Simulation summary

Within DFT-r2SCAN, FeIr4Rh [Pmmm, no. 47] is found to have a unscreened plasma energy of free electrons of 5.96 eV, a least unscreened plasma energy over polarisations of 4.77 eV, a plasmonic quality −ε1/ε2 at 633 nm of 0.55, a sunlight absorbed by an opaque piece of 23 %, a daylight through a 10 nm film of 9 % and a width of hyperbolic range of 0.00 eV.
Within DFT-r2SCAN, MgRh2Sb [Fm-3m, no. 225] is found to have a unscreened plasma energy of free electrons of 4.89 eV, a lowest plasmon of 17.85 eV, a sunlight absorbed by an opaque piece of 49 %, a daylight through a 10 nm film of 33 % and a mean interband ε2 from 800 to 2500 nm of 18.